Simulation summary

Calculations on the reaction O-H* + TiCp(OMe)3 → O-Ti(C5H5)(OMe)2* + MeOH (first ligand exchange) on anatase TiO₂(001) ALD starting surface with 4.7 terminal hydroxyls (OH) per nm² (in-plane supercell area 1.28 nm²) with ωB97M-V//r²SCAN+rVV10 (remark: not checked against measurements) yield an adsorption energy before reaction (negative if bound) of -1.46 eV, a reaction energy from separated reactants to separated products of -0.59 eV, an E_rxn at the most stable site found (separated products vs. separated reactants) of -0.98 eV, an energy of the adsorbed products relative to the separated reactants, before desorption of -1.01 eV and an E_des of the gaseous product of 0.41 eV.